Simulation summary

According to PBE+D3(BJ), Ag2H2PCl in Pm, no. 6 (+1% biaxial strain in the (100) plane) has an a-axis length of 3.711 Å, a b lattice parameter of 4.633 Å, a unit-cell edge length c of 6.276 Å, a density of 4.457 g/cm^3, a mean nearest-neighbour (NN) spacing of 1.681 Å and a shortest Cl nearest-neighbour distance of 1.396 Å.